First-principles data

A neutral cobalt vacancy defect in CaCoC2O6 [R-3, no. 148] (40-atom cell) was studied in DFT (PBEsol) (remark: doubtful: the result may have an error that comes from the set-up or the analysis), where its calculated width of the largest electronic gap close to E_F equals 0.730 eV.
Within HSE06 hybrid DFT, a (001)-oriented Co2Pd3Ni4 surface [C2/m, no. 12] (11.0 Å film) is found to have a density of states N(E) averaged over approximately E_F ± 0.2 eV of 0.261 states/eV per atom, a spin polarization around the Fermi energy of -24.27 % and a largest local magnetic moment (spin contribution) of 2.438 μ_B.
Within r²SCAN+D3(BJ), a neutral zinc vacancy defect (site 4 of 8) in ordered ZnS0.375Se0.375Te0.25 [P3m1, no. 156] (48-atom cell, from the pure elements) is found to have a defect formation enthalpy ΔH_f of 3.28 eV.
Fe substituting for Sn in NiAs-type PtSn [P63/mmc] (1 in 16) was studied in DFT (PBEsol), where its ΔE_sub equals 2.09 eV.
Within r2SCAN meta-GGA, a neutral selenium self-interstitial in ordered ZnS0.375Se0.5Te0.125 [Pm, no. 6] (32-atom cell) is found to have a calculated width of the largest electronic gap close to E_F of 1.366 eV and a calculated energy gap between occupied and unoccupied states of 1.366 eV.
a (10-10)-oriented Mn2Ge surface [P63/mmc, no. 194] (7.1 Å film) was studied in DFT (PBEsol), where its work function equals 4.13 eV.
Within vdW-DF-C09, a neutral Zn vacancy (6-fold site) in Zn2TiO4 [Imma] (28-atom cell, from the pure elements) (remark: doubtful: it includes the strain energy of another functional's geometry) is found to have a defect formation enthalpy ΔH_f of 5.35 eV.
Within DFT (PBEsol), sodium on the copper site in MgCu2O3 [Pmmn, no. 59] (25% Na) is found to have a density of states N(E) averaged over approximately E_F ± 0.4 eV of 0.325 states/eV per atom.
LaY6LuSi8 [Cm] was studied in r2SCAN meta-GGA, where its ρ equals 5.021 g/cm3, its nearest-neighbor distance averaged over all atoms equals 2.714 angstrom, its lattice parameter along the a axis equals 8.619 angstrom, its lattice parameter b equals 12.64 angstrom, its c lattice constant equals 6.860 angstrom and its angle β between the conventional lattice vectors a and c equals 108.4 deg.
Within DFT (PBEsol), Rh3Sn4 [C2/m, no. 12] (remark: without LO-TO splitting) is found to have a highest-frequency Γ mode without LO–TO splitting of 226 1/cm.
Within rev-vdW-DF2, a neutral chlorine vacancy defect (site 2 of 2) in ScAlCl6 [R3, no. 146] (32-atom cell, from the pure elements) is found to have a defect formation enthalpy ΔH_f of 4.07 eV.
Within DFT (PBEsol), Cd substituting for Ga in MnAu2Ga [Fm-3m] (1 in 8) is found to have a density of states N(E) averaged over approximately E_F ± 0.4 eV of 0.415 states/eV per atom, a spin polarization around the Fermi energy of -21.29 %, a total magnetization of the cell of 31.52 μ_B and a largest local magnetic moment (spin contribution) of 3.886 μ_B.